gas-phase reaction GaMe2I → GaMeI + Me by ωB97M-V//PBE0-D3(BJ) (remark: not checked against measurements) => enthalpy of bond dissociation at 298 K 306.8 kJ/mol, Gibbs free energy change of the reaction at 298 K and 1 bar 260 kJ/mol, Gibbs free energy change of the reaction at 500 K and 1 bar 227 kJ/mol, Gibbs free energy change of the reaction at 700 K and 1 bar 194 kJ/mol
Si(001)-(2×1):H surface, apart from the reacting sites, reaction H* + Cl* → HCl(g) (recombinative desorption) at neighbouring atoms of two dimers in one row (Si-H and Ge-Cl), surface supercell of 2.36 nm² by r2SCAN+rVV10 (remark: the saddle may be that of another motion) => ZPE correction to Ea -0.05 eV
ligand-exchange intermediate for IrF6(g) + Zn(C2H5)2(g) → Ir(C2H5)F5(g) + Zn(C2H5)F(g), quartet, whose only reacting bonds are the old Ir-F and the new Zn-F by ωB97X-D3(BJ) => separation of the zinc and fluorine atoms between which the reaction forms a bond 2.03 angstrom, MBO(Zn–F) for the bond formed during the reaction 0.33
unsupported (100) thin film of fluorite-structured CeO2 (Fm-3m) with 6 cation layers, without adsorbed species by one-shot HSE06 on r2SCAN+rVV10 orbitals and geometries (remark: not checked against measurements; one-shot gaps come out too wide in this compound; the k-mesh can miss a band edge) => electron affinity from the bulk CBM, averaged over both surfaces 3.67 eV
pair of neutral Cd and Os atoms in vacuum, lowest state found, E(AB) − E(A) − E(B) by scalar-relativistic MP2 (remark: not checked against measurements; lacks spin-orbit coupling, which matters here) => potential energy of interaction with the atoms 1.1 Å apart 176.4 eV, potential energy of interaction with the atoms 1.2 Å apart 114.9 eV, potential energy of interaction with the atoms 1.3 Å apart 74.96 eV, potential energy of interaction with the atoms 1.4 Å apart 50.17 eV, potential energy of interaction with the atoms 1.5 Å apart 32.66 eV, potential energy of interaction with the atoms 1.6 Å apart 21.72 eV
AlN (wurtzite), Ca content 4.17% and Hf content 4.17% of cation sites, zero stress, one Al44Ca2Hf2N48 special quasirandom structure (SQS) by LDA => clamped static relative permittivity perpendicular to the c axis 8.52, static relative permittivity εr along c at constant strain 10.54
alpha-quartz SiO2, fluorine replacing oxygen adjacent to fluorine replacing oxygen, charge -1, spin 1/2, about C1 symmetry, nucleus: O with 2 Si at 1.58 to 1.70 Å, 1.7 Å from the atom with the most spin by DD-PBE0 on HSE06 geometries (remark: this charge is never the stable one) => ¹⁷O isotropic hyperfine coupling constant -97.3 MHz, b(¹⁷O) in A∥ = a + 2b -6.92 MHz, ¹⁷O quadrupole coupling constant -5.44 MHz, Voronoi spin population of the atom 0.059 electrons
pair of neutral Ba and Bi atoms in vacuum, lowest state identified, atoms colliding head-on, vs. initial relative kinetic energy by scalar-relativistic LDA (remark: not checked against measurements) => minimum interatomic separation R_min in a collision at 300 eV 1.065 angstrom, minimum interatomic separation R_min in a collision at 1000 eV 0.795 angstrom, minimum interatomic separation R_min in a collision at 3000 eV 0.583 angstrom
4H-SiC, interstitial hydrogen atom adjacent to a carbon-on-silicon antisite defect, 4H polytype, charge -1, on the Si site with 4 C at 1.88 to 1.89 Å, atom: C with 3 Si at 1.78 Å, 1.6 Å from the defect by HSE06 ΔSCF on r2SCAN geometries (remark: such values missed their lab check) => C 1s binding energy shift with respect to the corresponding site in the pristine bulk -2.28 eV, C 1s XPS chemical shift vs. the mean of all carbon sites in the defect-free crystal -2.30 eV
elementary step *HfNF → *HfF + *N on the Hf/N-terminated (100) facet of HfN by harmonic transition-state theory on r2SCAN+rVV10//rev-vdW-DF2 (remark: the same calculation in rev-vdW-DF2 missed its lab check on barriers; the program warned about an electronic state; the saddle has no imaginary mode on a rigid slab) => log10 of the reverse rate constant in s⁻¹ at 300 °C, per site at unit coverages 7.9
CaIrSn2 (Cmcm), r2SCAN-optimized geometry with lattice parameters a < c < b by r2SCAN => Sharvin conductance per unit area through the (111) plane 0.413 ×10¹⁵ S/m²
GaSb (F-43m), (111) CTB, twin of rotation type, equibiaxial in-plane tensile strain of 2% by LDA on r2SCAN geometries => change in electron potential energy across the fault in the direction of the cation face -0.002 eV
substitutional Al at a top-layer Sc site of the Sc-terminated ScSi(010) surface, axes c < a < b by BEEF-vdW on rescaled rev-vdW-DF2 geometries (remark: the same calculation in rev-vdW-DF2 missed its lab check on pure metals) => energy to replace one scandium atom with aluminum using the elemental solids as reservoirs 1.95 eV
AlBr(g) + e⁻ → Al⁻(g) + Br(g) by CCSD(T)//ωB97X-D3(BJ) (remark: not checked against measurements) => thermodynamic threshold energy at 0 K 4.03 eV
the aqueous cleavage of the Si-Si bond of SiH(SiH3)2-SiH3 (a cluster model of silicon) by NH3, 3 further explicit waters, etchant at 1 mol/L, direct path with no adduct by ωB97M-V/SMD//B3LYP-D4 (remark: this method missed its lab check) => ΔG(separated reactants → reactant complex) at 25 °C 30.2 kJ/mol, Gibbs energy of the transition state relative to the separated reactants (Si-N forms, Si-Si breaks and H transfer, 25 °C) 150.5 kJ/mol, relative Gibbs energy of the post-reaction complex (25 °C, separated reactants as zero) 12.3 kJ/mol
Nb at the Mo site of a free-standing 2H-phase Janus MoSSe monolayer by HSE06 (remark: such sites, shapes and spins missed their lab check) => nearest-neighbour Nb–S distance in charge state +1 2.42 angstrom, q_Bader(Nb), charge state +1 1.66 e, total magnetic moment (spin only) in charge state 0 1 μB, nearest-neighbour Nb–S distance in charge state 0 2.41 angstrom, q_Bader(Nb), charge state 0 1.64 e, total magnetic moment (spin only) in charge state -1 0.0 μB
the gas-phase dissociation In(OAc)3 → In(OAc)2 + OAc by ωB97M-V//ωB97X-D3(BJ) (remark: not checked against measurements) => ΔE_diss(0 K) 4.23 eV
InGaZnO4 in a low-density amorphous state at 5.53 g/cm³, Zn atom (bonded to 4 O; 3.61 Å from the defect) at an O vacancy (charge +2; the missing O was bonded to 2 In and 1 Ga; nearest metals In at 2.1 Å, In at 2.5 Å, Ga at 2.6 Å, Ga at 3.2 Å and Zn at 3.6 Å) by r2SCAN (remark: not checked against measurements; a learned potential made the glass; includes a lasting rearrangement of the glass; without the cell's charged background, about 0.2 eV higher per unit of positive charge; with the core hole its sign may differ) => initial-state chemical shift of the Zn 1s binding energy from its mean in the defect-free film -0.51 eV, Zn 1s binding energy shift in the initial-state approximation, relative to the same atom without the defect -0.09 eV
bare amorphous HfO2, reaction Hf(NMe2)4 → Hf(NMe2)3* + NMe2* (Hf(NMe2)4 = tetrakis(dimethylamido)hafnium), 1.19 nm² cell by rev-vdW-DF2//r2SCAN+rVV10 (remark: r2SCAN+rVV10 missed its lab check on barriers; one patch of a glass that a learned potential made; other bonds change too; the adsorbed molecule has a nearly broken bond) => barrier height measured from the adsorbed state 0.36 eV
dissociative electron attachment to gas-phase NiHI yielding NiH⁻ + I by r2SCAN-D4//ωB97X-D3(BJ) (remark: not checked against measurements; an electronic state is unsure; a ground state's spin is unsure) => thermodynamic threshold energy at 0 K 1.97 eV
gas-phase electron–ReO3F collision process yielding the ReO3⁺ fragment ion, a neutral F atom and 2 free electrons by PBE0-D3(BJ)//ωB97X-D3(BJ) (remark: not checked against measurements) => thermodynamic threshold energy at 0 K 15.98 eV
lanthanum-doped GaN, hexagonal BN-like polymorph with planarity enforced, 8.33% cation-site doping, Ga44La4N48 SQS supercell, one configuration, coherent with wurtzite (0001) at -2% biaxial strain by r2SCAN+rVV10 => average Bader charge of Ga 1.63 e, average Bader charge of La 1.87 e, average Bader charge of N -1.65 e
gas-phase dissociative ionization e⁻ + ZnMe2(thf) → ZnMe2 + THF⁺ + 2 e⁻, thf: tetrahydrofuran by PBE0-D3(BJ)//ωB97X-D3(BJ) (remark: not checked against measurements) => thermodynamic threshold energy at 0 K 9.30 eV
w-Al0.67Sc0.33N(0001) capacitor (Pt(001) electrodes, shorted, V = 0), sharp-interface monodomain model, 8 cation planes, ordered supercell with zigzag minority-cation chains, Pt (fcc, Fm-3m) strained to the film's in-plane cell by r2SCAN+rVV10 (remark: not checked against measurements) => minor principal strain imposed on the electrode to fit the film (positive in tension) 1.3 %, max. principal electrode strain for lattice matching to the film (tensile > 0) 5.8 %
CH3CH2C* ⟶ CH3CHC* + H* at the Si-terminated (011) facet of IrSi (lattice constants b < a < c) by rev-vdW-DF2 (remark: not checked against measurements) => energy change of the surface reaction, each species adsorbed on its own -0.11 eV
NH3 on Ge(111) terminated by one H atom per surface Ge atom, intact molecule, surface coverage 0.80 nm^-2 by r2SCAN+rVV10 (remark: not checked against measurements) => adsorption energy, defined as E(adsorbate/surface) − E(surface) − E(free adsorbate) -0.16 eV
reaction cyclo[CH(SiH)CHCHCHCH]* → (Cp)* + SiH* on Ni/Si-terminated NiSi(010) (axes b < a < c) by harmonic transition-state theory on RPBE//rev-vdW-DF2 => decadic logarithm of the forward rate coefficient in s⁻¹ at 200 °C 7.5, decadic logarithm of the forward rate coefficient in s⁻¹ at 300 °C 8.6, decadic logarithm of the forward rate coefficient in s⁻¹ at 400 °C 9.4, log10 of the reverse rate constant in s⁻¹ at 300 °C, per site at unit coverages 5.5
gas-phase ion-pair formation e⁻ + MoCp → Mo⁺ + Cp⁻ + e⁻ by PBE0-D3(BJ)//ωB97X-D3(BJ) (remark: not checked against measurements) => thermodynamic threshold energy at 0 K 7.67 eV
pair of neutral Ba and Ir atoms in vacuum, lowest-lying state found, unrestricted orbitals by scalar-relativistic r2SCAN => net number of unpaired spins at a separation of 1.6 Å 1, net number of unpaired spins at a separation of 1.8 Å 1, net number of unpaired spins at a separation of 2 Å 1, net number of unpaired spins at a separation of 2.2 Å 1
BHCl2* dissociation to BHCl* + Cl* at the (211) surface of rhodium by rev-vdW-DF2 (remark: this method missed its lab check) => ETS − EIS, with the adsorbed reactant as initial state 0.17 eV, ETS relative to the gas-phase reactant -1.90 eV
Si, diffusion of interstitial manganese, path: the lowest for long-range travel, charge +1 by r2SCAN (remark: this method missed its lab check) => migration volume (positive if pressure raises the barrier) 6.7 Å3, strain derivative of the migration barrier for biaxial strain in the (001) plane (tensile positive), minimum over orientations -68 meV/%, maximum ∂Em/∂ε_biax over orientations, (001) plane, tensile strain positive -43 meV/%, lowest (signed) strain coefficient of the migration energy among orientations, under uniaxial tension along [110] -43 meV/%, highest change in migration barrier per unit tensile strain over all orientations, uniaxial stress along [110] -7 meV/%
bare W(110), reaction Hf(MeCp)2Me(OMe) → Hf(MeCp)2(OMe)* + Me* (Hf(MeCp)2Me(OMe) = methoxo(methyl)bis(methylcyclopentadienyl)hafnium) at a full inhibitor layer of trimethoxy(propyl)silane (bound by Si(nPr)(OMe)3 → SiC5H13O2* + CH2O* + ½ H2; 2.0 per nm²), 1.48 nm² cell by optB88-vdW//r2SCAN+rVV10 (remark: not checked against measurements; a product has no bond to the surface, and might desorb; the inhibitors move aside, over an unknown barrier) => reaction energy with the products still adsorbed, referenced to the separated reactants -0.38 eV